r²SCAN predicts that tetragonal Sn2InSr (space group P4/mmm) has an occupation n_5p per Sn atom of 2.9 and a Sn 5p-band center vs. E_F (occupied states) of -2.43 eV.
r²SCAN gives tetragonal RhSc8 (space group I4/mmm) a ⟨q_Bader⟩(Rh) of -3.23 e.